1. CoGeNiSi [No. 11]: LDA density of states within about 0.2 eV of the Fermi level 0.373 states/eV per atom
2. PTi(11$\bar{2}$0) surface [No. 194], 3.5 Å thin film: GGA-PBEsol density of states within about 0.2 eV of the Fermi level 0.578 states/eV per atom
3. Ni3Zn2Ga [P4/mmm], (110) surface, 5.9 Å film: r²SCAN density of states within about 0.2 eV of the Fermi level 0.548 states/eV per atom
4. L12 Ni3Mn [Pm-3m]: PW91 density of states within about 0.2 eV of the Fermi level 0.956 states/eV per atom, spin polarisation near the Fermi level 5.92 %, largest spin moment on one atom 3.220 μB; vs experiment: ordered moment 3.18 μB (Cu3Au type, ordered, for Mn, 298 K, neutron diffraction)